Computed values

Q: What does r2SCAN + spin-orbit coupling give for electrons as charge carriers in tetragonal CuPS<sub>3</sub> (P4<sub>2</sub>/mnm) (remark: The undoped crystal's own electrons and holes change the coefficient by 10 μV/K or more up to 10¹⁸ per cm³ at 900 K, and the second set's often at heavier doping and lower temperature too. Those values hang on the gap, and on giving electrons and holes the same relaxation time. r2SCAN usually makes a gap too narrow. HSE06 gives these bands a gap of 2.23 eV)?
A: The (S²σ/τ)_max at T = 300 K is 8.1 ×10¹⁰ W/(m K² s), the (S²σ/τ)_max at T = 600 K is 14 ×10¹⁰ W/(m K² s) and the (S²σ/τ)_max at T = 900 K is 14 ×10¹⁰ W/(m K² s).

Q: What does r2SCAN+U give for tetragonal HoCrO<sub>4</sub> (I4<sub>1</sub>22)?
A: The average vibrational frequency of the holmium atoms is 131 cm^-1, the average vibrational frequency of the chromium atoms is 405 cm^-1 and the average vibrational frequency of the oxygen atoms is 426 cm^-1.